DFT results

compound, space group, theory, remark, result
Pd8CuAg5Hg2, "C2/m, #12", r²SCAN, -, bulk modulus 141 GPa
Ti5N4, "I4/m, #87", r²SCAN, the magnetic order is undecided, net magnetic moment 0.0 μB/atom
Rb2SnSi3O9, P63/m, DD-RSH-CAM with spin-orbit coupling, -, calculated excess of the least direct gap over the band gap by DD-RSH-CAM 0.37 eV
chalcopyrite InAlAs2, -, HSE06+D3, -, net magnetic moment 0.0 μB/atom